Calculated properties

Compound, Symmetry, Theory, Result
Cs2BaCaZnSe4, Cm, PET-OMAD-S (machine-learned potential), ΔHf -1.39 eV/atom
Nb4TiMo3, P4/mmm, r²SCAN, D_calc 8.696 g/cm³; nearest-neighbor distance averaged over all atoms 2.774 angstrom; lattice parameter a 3.228 angstrom; c-axis length 12.96 angstrom; average of the 8 shortest interatomic distances from the Ti site 2.859 angstrom